| compound | system | functional | Hirshfeld charge on the Si atom [e] | Hirshfeld charge on each methoxo ligand [e] | Hirshfeld charge on the 2-dimethylaminoethoxo ligand [e] |
|---|---|---|---|---|---|
| gaseous Si(OMe)3(dmae) | name: (2-dimethylaminoethoxy)trimethoxysilane | ωB97X-D3(BJ) | 0.54 | -0.14 | -0.10 |